First-principles data

Ge1 K1 Ni2 P1 [P21/m, No. 11]
functional: r²SCAN
computed band gap: 0.0 eV

H7 Hf4 [P-42m, No. 111], non-spin-polarized
functional: r²SCAN
computed band gap: 0.0 eV

boron phosphate [Pc, No. 7]
functional: HSE
computed band gap: 9.2 eV

Cs2Se [Fm-3m]
functional: HSE
computed band gap: 2.7 eV